Calculations on Sn at the Rh(111)‖3C-SiC(111) coincidence interface, SiC being Si-terminated (solute occupying an Rh site 1.0 Å from the interface plane, one per 0.75 nm², surface cells matched 4:3, rotated by 30°, SiC strained 0.7% and 0.7%) with DFT-r2SCAN (remark: not checked against measurements; an idealized interface, with no sites tried inside the SiC) yield a segregation energy from a substitutional site in bulk Rh (negative if bound) of 0.01 eV.